Calculated properties

| compound | symmetry | system | theory | ²⁷Al CQ [MHz] | η_EFG | Voronoi spin population of the atom [electrons] | p-projected spin magnetization within the atom's PAW sphere [electrons] |
|---|---|---|---|---|---|---|---|
| alpha-Al2O3 | R-3c | Mn on Al's site, charge -1, spin 5/2, about C3 symmetry, nucleus: Al with 6 O at 1.90 to 1.93 Å, 2.76 Å from the atom with the most spin | HSE | 1.23 | 0.00 | 0.000 | -0.001 |